Calculated properties

crystal	space group	case	method	result
NbRu3Ni2Al4 intermetallic	Amm2	(010) surface plane, 6.3 Å film	HSE06 hybrid DFT	average DOS within approximately ±0.2 eV of the Fermi level 0.467 states/eV per atom
yttrium aluminum oxide (Y4Al4O11)	Pm	point defect Ca(Y) (site 1 of 4), 1 in 8	r2SCAN+D3(BJ)	maximum local spin moment 0.020 μ_B